Calculated properties

[r2SCAN] interface between Ta5Si3 and 3C-SiC(001): γ_int = 1.79 J/m^2
[r2SCAN] interface between Ru2B3 and diamond(001): γ_int = 3.77 J/m^2
[r2SCAN] interface between V5Si3 and InGaP2(110): γ_int = 1.29 J/m^2
[r2SCAN] interface between Ca5Sb3 and GaN(0001): γ_int = 1.26 J/m^2
[r2SCAN] interface between Ru2B3 and SiGe(001): γ_int = 1.20 J/m^2
[r2SCAN] interface between NbCr2 and Ga2AsP(110): γ_int = 0.59 J/m^2
[r2SCAN] interface between La5Si3 and Si(001), with Mg segregation: γ_int = 0.15 J/m^2
[r2SCAN] interface between AuIn2 and 3C-SiC(001): γ_int = 1.77 J/m^2
[r2SCAN] interface between HfSi and Si(001), with Sc segregation: γ_int = 1.26 J/m^2
[r2SCAN] interface between NbPt2 and GaN(10-10): γ_int = 2.03 J/m^2
[r2SCAN] interface between Ag3Sb and CdTe(001): γ_int = 0.44 J/m^2
[r2SCAN] interface between Pt2Ge and GaN(10-10): γ_int = 1.18 J/m^2
[r2SCAN] interface between AuGa2 and Ga2AsP(001): γ_int = 0.73 J/m^2
[r2SCAN] interface between HfNi2Ga and InGaAs2(001): γ_int = 0.59 J/m^2
[r2SCAN] interface between YB2 and Si(111): γ_int = 0.78 J/m^2
[r2SCAN] interface between Nb3Sn and AlN(10-10): γ_int = 2.37 J/m^2